Compound, Space group, Method, Remark, Result
monoclinic potassium dysprosium copper selenide (K₂Dy₄Cu₄Se₉), "C2/m, no. 12", r2SCAN meta-GGA, -, elastic constant (C46) -0.1 GPa
monoclinic cesium indium iodide (CsIn₄I₅), "C2/m, no. 12", r2SCAN+rVV10, -, field gradient Vzz (Cs) 2.86 ×10²¹ V/m²; field gradient's asymmetry (Cs) 0.69; quadrupole coupling size (Cs) 0.237 MHz; highest NQR line (Cs) 0.048 MHz
cubic radium plutonium tin oxide (Ra₂PuSnO₆), "Fm3̄m, no. 225", r2SCAN+U, -, field gradient Vzz (Ra) 0.63 ×10²¹ V/m²; field gradient's asymmetry (Ra) 0.00; field gradient Vzz (Sn) 0.44 ×10²¹ V/m²; field gradient's asymmetry (Sn) 0.00; field gradient Vzz (O) 5.39 ×10²¹ V/m²; field gradient's asymmetry (O) 0.12
tetragonal yttrium nickel rhodium germanide (YNiRhGe₂), "P4/nmm, no. 129", r2SCAN meta-GGA, -, mean Bader basin volume (Y) 15.0 Å³; mean Bader basin volume (Rh) 18.7 Å³; mean Bader basin volume (Ni) 14.9 Å³; mean Bader basin volume (Ge) 16.8 Å³
K4Co3F12, C2/m, r2SCAN+U, -, electron mass (along b) 34 m_e; electron mass (along a) 36 m_e
tetragonal Ho₅Tl₃ intermetallic, "I4/mcm, no. 140", r2SCAN meta-GGA, -, permittivity at 633 nm (ε1) -4.0; permittivity at 633 nm (ε2) 12
glaserite-type Na₂BaMg(PO₄)₂, "P3̄m1, no. 164", r2SCAN with spin–orbit coupling, -, valence spin splitting 0.00 meV; valence spin splitting coefficient α 0.00 eV Å; conduction spin splitting 0.00 meV; conduction spin splitting coefficient α 0.00 eV Å
Li3VO4, Pnma, r2SCAN meta-GGA, -, mean Bader charge (Li) 0.90 e; mean Bader charge (V) 2.26 e; mean Bader charge (O) -1.24 e
monoclinic strontium gold antimonide (Sr₂Au₂Sb), "C2/m, no. 12", r2SCAN+rVV10, -, states at the Fermi level 0.35 per eV per atom
rhombohedral NaCePo₂, "R3̄m, no. 166", HSE06 hybrid DFT, -, calculated band gap 1.81 eV
trigonal calcium yttrium telluride (CaY₂Te₃), "P3̄m1, no. 164", r2SCAN+rVV10, -, colour CIELAB (L*) 47; colour CIELAB (a*) 18; colour CIELAB (b*) 4; colour CIELAB (C*) 19
hexagonal cerium gold germanide (CeAuGe), "P6₃mc, no. 186", r2SCAN meta-GGA, -, density 9.77 g/cm³
Sc8P3NSe3, R-3m, r2SCAN meta-GGA, -, mean Bader basin volume (Sc) 12.1 Å³; mean Bader basin volume (P) 29.8 Å³; mean Bader basin volume (N) 16.6 Å³; mean Bader basin volume (Se) 31.0 Å³
BaPtBiAs, Cmcm, r2SCAN+rVV10, -, permittivity at 633 nm (ε1) 0.70; permittivity at 633 nm (ε2) 17
C8H12O4, P-1, r2SCAN+rVV10, -, energy above hull 156 meV/atom; cohesive energy 4.64 eV/atom; density 1.47 g/cm³
CsTb5S8, C2/m, HSE06 hybrid DFT, 4f levels left out, calculated band gap 2.98 eV